PET-MAD-S 1.6 (machine-learned potential) gives an ultrathin sheet of monoclinic tantalum molybdenum selenide (TaMo2Se6) in Cm (layer count 1) (remark: doubtful: it includes the strain energy of another functional's geometry) a formation energy per atom of -0.80 eV/atom.

r2SCAN gives an ultrathin sheet of monoclinic zinc molybdenum fluoride (ZnMoF6) in C2/m (layer count 1) (remark: doubtful: it includes the strain energy of another functional's geometry) a formation energy per atom of -2.58 eV/atom.

MACE-MPA-0 (machine-learned potential) gives tetragonal strontium calcium indium nitride (Sr2Ca2In2N) in I41/amd a formation energy per atom of -0.59 eV/atom.

PBEsol predicts that tetragonal lanthanum silver tin germanide (LaAg2SnGe) in I4mm has a formation energy per atom of -0.49 eV/atom.

LDA gives tetragonal SrSiAs2 in I-42d (remark: doubtful: it includes the strain energy of another functional's geometry) a formation energy per atom of -0.63 eV/atom.

r2SCAN predicts that tetragonal AgAuInBSe4 in I-4 has a formation energy per atom of -0.25 eV/atom.

r2SCAN gives MgPdO3 in R-3 a formation energy per atom of -1.56 eV/atom.

rSCAN predicts that Bi4Y3InO12 in P1 (remark: doubtful: it includes the strain energy of another functional's geometry) has a formation energy per atom of -2.35 eV/atom.

r²SCAN+D3(BJ) predicts that Pd5SnSe2 in I4/mmm has a formation energy per atom of -0.42 eV/atom.

SevenNet-0 (machine-learned potential) predicts that trigonal Ni3Ga2Al intermetallic in P-3m1 has a formation energy per atom of -0.48 eV/atom.

SevenNet-0 (machine-learned potential) gives trigonal scandium uranium cobalt germanide (Sc3UCo6Ge2) in P3m1 a formation energy per atom of -0.50 eV/atom.

PET-OMAD-S (machine-learned potential) gives orthorhombic hafnium zinc phosphide (Hf3ZnP) in Cmcm a formation energy per atom of -0.61 eV/atom.